Computed values

DFT (r2SCAN) predicts that oxygen vacancy near the interface of (0001)-oriented GaN with Al₂SiO₅ (2.6 Å into the amorphous Al2SiO5 from interface 1, the Ga face, (0001), of GaN against Al2SiO5, at a site bonded to 2 Si) (remark: one site in one model; a nearby site is lower; a lower state of another sort isn't counted; includes a wider rearrangement of the stack; not converged with the cell's size; a lower structure may be missing; the same calculation in HSE06 missed its lab check) has a transition level above valence band of GaN (+2/0) of 1.79 eV.